Calculated properties

Q: What does r2SCAN meta-GGA give for the (100) surface of Pd5SnP (space group P4/mmm) (ending in Pd3P over Pd2Sn and, on the other side, ending in Pd2Sn over Pd3P)?
A: The mean specific surface energy is 1.29 J/m2 and the average isotropic surface stress (positive = tensile) is 1.8 N/m.

Q: What does r2SCAN+rVV10 give for orthorhombic Sn$_3$CdCs$_2$Se$_8$ (space group P2$_1$2$_1$2$_1$)?
A: The Sn–Se nearest-neighbor distance is 2.48 Å, the Cd–Se nearest-neighbor distance is 2.64 Å and the Cs–Se nearest-neighbor distance is 3.65 Å.